Calculated properties

## hexagonal La₂Ir₂I (P6₃/mmc, hexagonal), neutral iridium-on-iodine antisite defect, 30-atom host supercell, chemical potentials taken from the elemental phases
optB88-vdW results
remark: doubtful: it includes the strain energy of another functional's geometry
formation enthalpy: 3.62 eV

## In3GaSe2S2 (R3m), neutral point defect V_Ga, +2.4% biaxial epitaxial strain on (0001) (ordered-phase indexing), 32-atom simulation cell, elemental phases as reference
rev-vdW-DF2 results
formation enthalpy: 2.17 eV

## rock-salt scandium nitride, point defect C_N, 1 in every 16 substituted
SevenNet-l3i5 (machine-learned potential) results
ΔE_sub: 3.21 eV

## Al5P3N2 (R3m)
r²SCAN results
remark: doubtful: it includes the strain energy of another functional's geometry
formation energy: -0.75 eV atom⁻¹